Simulation summary

La3Ga4Al2 in C2/m, (100) surface, ending in Ga over Al; DFT-r2SCAN; work function 3.94 eV
(010)-oriented MoO5P surface in Cc, terminated by 2 O (out of MoO2) over Mo (out of MoO2) and O, from the bulk band edges; r2SCAN+U; ionization potential 7.39 eV
KTP-type KSnO5P, O-site vacancy (V_O), under growth conditions most conducive to the defect, on the 4a site at (0.24, 0.54, 0.68); r2SCAN with HSE06 band edges; formation energy with Fermi level in mid gap 0.93 eV
Bi2TeO6 in P21/c, substitutional Gd on the Bi site (Gd_Bi); r2SCAN with HSE06 band edges; unpaired electrons outside 4f shells (charge +1) 1; unpaired electrons outside 4f shells (charge 0) 0.00; unpaired electrons outside 4f shells (charge -2) 0.00
Ba4Sb6O19 in I23, O-site vacancy (V_O), under growth conditions most conducive to the defect, on the 2a site at (0, 0, 0); r2SCAN with HSE06 band edges (remark: further charges may be stable); formation energy with Fermi level in mid gap -0.37 eV
ZnCd3Te4 in I-42m, antisite Te on the Zn sublattice (Te_Zn); r2SCAN+rVV10 with HSE06 band edges (remark: further charges may be stable); emission width at 300 K (electron capture at charge +1) 0.34 eV
SnMg2SiAs4 in I-4, substitutional P on the Si site (P_Si); r2SCAN+rVV10 with HSE06 band edges; emission width at 300 K (hole capture at charge 0) 0.25 eV
V2SrO6 in C2/m, substitutional F on the O site (F_O), 4i site, fractional coordinates 0.32, 0, 0.85, growth regime where this defect forms most readily; r2SCAN with HSE06 band edges (remark: The perfect crystal gains by a distortion that a defect or a carrier set off in another calculation, so it is probably unstable at 0 K, and these numbers are for the undistorted form); formation energy with Fermi level in mid gap -0.41 eV